Computed values

hybrid DFT (HSE06) predicts that wurtzite Al0.75Sc0.25N with Zn on 2.08% of the cation sites and Hf on 2.08% of the cation sites (stress-free, one quasi-random Al34Sc12HfZnN48 cell) (remark: not checked against measurements) has a lattice parameter a of 3.234 Å and a lattice constant c of 5.013 Å. hybrid DFT (HSE06) gives wurtzite GaN with 2.08% Zn on the cation sublattice and 2.08% O on the anion sublattice (no applied stress, one SQS realization with cell contents Ga47ZnN47O) (remark: not checked against measurements) a lattice parameter a of 3.187 Å and a lattice constant c of 5.180 Å. DFT-PBEsol predicts that polar orthorhombic (Pca21) ZrO2 with Ce on 12.5% of the cation sites ((111) film at -2% biaxial strain, one quasi-random Zr28Ce4O64 cell) (remark: not checked against measurements) has a lattice parameter a of 5.238 Å, a unit-cell edge b of 5.074 Å and a lattice constant c of 5.112 Å. DFT (LDA) gives a (111)-oriented SrTiO3/LaScO3 perovskite superlattice (repeat unit of 3 then 1 cation planes, zero applied stress, P1 symmetry, axes a ≤ b ≤ c of the pseudocubic cell) (remark: not checked against measurements) a lattice parameter a of 3.880 Å, a cell parameter along the b axis of 3.894 Å, a lattice parameter c of 3.896 Å, a formula unit volume V_fu of 58.87 Å³, an average bond angle at the anions bridging octahedra of 162.4 degrees and a maximum absolute deviation of the lattice angles α, β, γ from 90° of 0.3 degrees. DFT (r2SCAN) predicts that rock salt GaN with Ca on 8.33% of the cation sites and Ti on 8.33% of the cation sites (stress-free, one quasi-random Ga40Ca4Ti4N48 cell) (remark: not checked against measurements) has a lattice parameter a of 4.289 Å. r2SCAN+rVV10 predicts that Ce-substituted Pca2₁ Hf0.5Zr0.5O2, 6.25% of cation sites ((111) film, +1% epitaxial strain, one Hf15Zr15Ce2O64 SQS supercell) (remark: not checked against measurements) has a lattice parameter a of 5.290 Å, a unit-cell edge b of 5.092 Å and a lattice constant c of 5.110 Å. DFT (LDA) gives polar orthorhombic (Pca21) ZrO2 with Be on 6.25% of the cation sites and compensating vacancies on 3.12% of the O sites (stress-free, one quasi-random Zr30Be2O62 cell) (remark: not checked against measurements) a lattice parameter a of 5.207 Å, a unit-cell edge b of 5.012 Å and a lattice constant c of 5.045 Å. DFT (r2SCAN) gives planar-constrained hexagonal h-GaN with 8.33% of the cations replaced by Er (no applied stress, one SQS realization with cell contents Ga44Er4N48) (remark: not checked against measurements) a lattice parameter a of 3.361 Å and a lattice constant c of 4.747 Å. DFT (r2SCAN) gives planar-constrained hexagonal h-GaN with 16.7% of the cations replaced by Zn and 8.33% by Ta (no applied stress, one SQS realization with cell contents Ga36Zn8Ta4N48) (remark: not checked against measurements) a lattice parameter a of 3.349 Å and a lattice constant c of 4.697 Å. DFT (r2SCAN) gives a rocksalt (RS) Al0.75Sc0.25N supercell with 12.5 substitutional Mg atoms per 100 cation sites and 4.17 compensating vacancies per 100 N sites (no applied stress, one SQS realization with cell contents Al30Sc12Mg6N46) (remark: not checked against measurements) a lattice parameter a of 4.221 Å. DFT (LDA) gives polar orthorhombic (Pca21) ZrO2 with Lu on 6.25% of the cation sites and compensating vacancies on 1.56% of the O sites ((111) film at -2% biaxial strain, one quasi-random Zr30Lu2O63 cell) (remark: not checked against measurements) a lattice parameter a of 5.168 Å, a unit-cell edge b of 4.991 Å and a lattice constant c of 5.033 Å. DFT (r2SCAN) predicts that Zr5Sb3As (P63/mcm) has a lattice parameter a of 8.627 Å and a lattice parameter c of 5.955 Å.